| Formula | Symmetry | System | Theory | Remark | Result | measured |
|---|---|---|---|---|---|---|
| Ag2F4Rb | Fddd, No. 70 | - | r²SCAN | the magnetic order is undecided | largest atomic moment 0.31 μB; magnetisation 0.00 T; size of the spin polarisation at Fermi level 0.00 % | - |
| zinc metasilicate | Cm, No. 8 | - | r²SCAN | - | formation energy -2.3 eV per atom | ZnSiO3 (phase not stated): formation enthalpy -1263 kJ/mol (298 K) |
| NaFeCr4S8 | Cm | - | r²SCAN | - | bulk modulus 57 GPa | - |
| Be4Fe8Re2SiW | P4/mmm, No. 123 | - | r²SCAN | - | magnetic moment 0.0 μB per atom | - |
| Cr3P2Si | Pnma, No. 62 | - | r²SCAN | - | largest atomic moment 2.35 μB; magnetisation 0.00 T; size of the spin polarisation at Fermi level 0.00 %; lead of parallel spins over the best other order -118 meV per magnetic atom | - |
| half-Heusler MnIrSb | F-43m | - | r²SCAN | the magnetic order is undecided | largest atomic moment 3.81 μB; magnetisation 0.70 T; size of the spin polarisation at Fermi level 17 %; lead of parallel spins over the best other order 0.3 meV per magnetic atom | saturation moment per atom 1.27 μB (C1_b half-Heusler) |
| AgAl3O5 | P-6m2, No. 187 | - | r²SCAN | - | formation energy -2.7 eV per atom | - |
| Co2Ru2SbSc2Sn | P4mm, No. 99 | - | r²SCAN | - | shear modulus 96 GPa; Young's modulus 241 GPa | - |
| Ba2AgC | C2/m | - | r²SCAN | - | density 4.23 g/cm³; energy above competing phases 48 meV/atom; cohesive energy 3.78 eV/atom; states at Fermi level 0.58 per eV per atom | - |
| BNO4 | P21/c, No. 14 | (100) slab | r²SCAN+rVV10 | - | surface energy 0.1 J/m² | - |
| CoPb4Pd4Zr4 | P-42m, No. 111 | - | r²SCAN | - | shear modulus 44 GPa; Young's modulus 119 GPa | - |
| Fe4MgO5 | P-1, No. 2 | - | r²SCAN+U | - | shear modulus 69 GPa; Young's modulus 181 GPa | - |
| AlBe3CrO8V | P21/m, No. 11 | - | r²SCAN+U | - | formation energy -2.8 eV per atom | - |
| As2NiS4 | P21/c, No. 14 | - | r²SCAN+rVV10 | - | calculated band gap 0.0 eV | - |
| Au2VSb | Pmmn | - | r²SCAN+rVV10 | - | formation energy -0.1 eV per atom | - |
| AsNaO5Tc | Pnma, No. 62 | - | r²SCAN | - | density 4.52 g/cm³; energy above competing phases 51 meV/atom; cohesive energy 4.67 eV/atom | - |
| NiTa3Nb2N6 | P-6m2 | - | r²SCAN | - | density 10.84 g/cm³; energy above competing phases 167 meV/atom; cohesive energy 6.89 eV/atom; states at Fermi level 0.35 per eV per atom | - |
| Fe6O12Te | R-3, No. 148 | - | r²SCAN | - | bulk modulus 201 GPa | - |
| Mn2Te5Y2 | P63/mmc, No. 194 | - | r²SCAN+rVV10 | - | largest atomic moment 4.24 μB; magnetisation 0.00 T; lead of parallel spins over the best other order -272 meV per magnetic atom | - |
| AgCaLuTe3 | Pnma, No. 62 | - | an optimally tuned hybrid (PBE-based, with a spin-orbit correction) | - | calculated excess of the least direct gap over the band gap, by the optimally tuned hybrid 0.00 eV | - |
| B2MnO8Si2 | P-1, No. 2 | - | r²SCAN+U | - | bulk modulus 140 GPa | - |
| MgZnTc2O6 | R3 | - | r²SCAN | - | bulk modulus 209 GPa | - |
| AgO5RuTa | P21/c, No. 14 | - | r²SCAN | - | largest atomic moment 1.04 μB; lead of parallel spins over the best other order -162.1 meV per magnetic atom | - |
| B2O7Si2 | C2/m, No. 12 | - | r²SCAN | - | volume 8 Å³ per atom | - |